Simulation summary

Ga2AlN2P (space group Imm2)
functional: hybrid DFT (HSE06)
volume: 13.7 Å³/atom

AlAsB3N3 (space group Pm)
functional: RPA@r²SCAN
formation energy: -0.55 eV/atom

AgAl2LaZn (space group I-4m2)
functional: DFT (PBEsol)
formation energy: -0.39 eV/atom

AsGa5N4 (space group R3m)
functional: DFT (r2SCAN)
formation energy: -0.36 eV/atom